Simulation summary

According to DFT (r2SCAN), K2ScSbTe4 (P2/m) (remark: doubtful) has a hole mass (harmonic mean over directions) of 0.598 m_e. According to hybrid DFT (HSE06), CrAlSe3 (P21/m) has a hole mass (harmonic mean over directions) of 0.572 m_e and a largest spin moment on one atom of 3.143 μB. At the vdW-DF3-opt1 level, SnPbGeBr6 (P312) shows a hole mass (harmonic mean over directions) of 0.803 m_e and an energy of mixing from Pb2GeBr6 and Sn2GeBr6 in the P-31m structure of 0.153 meV/atom. According to mBJ, LaTaN2O (Fmmm) has a hole mass (harmonic mean over directions) of 2.340 m_e.